Computed values

amorphous InGaZnO₄ generated with a cooling rate of 270 K/ps, O atom (bonded to 2 In and 1 Ga; 2.64 Å from the defect) at interstitial H (charge +1; as a hydroxyl; nearest metals Zn at 2.6 Å, Zn at 2.6 Å, Zn at 2.7 Å, In at 2.9 Å and Ga at 3.1 Å) by r²SCAN (remark: such values missed their lab check; a learned potential made the glass) => quadrupole coupling C_Q of ¹⁷O 5.03 MHz, field-gradient asymmetry η 0.80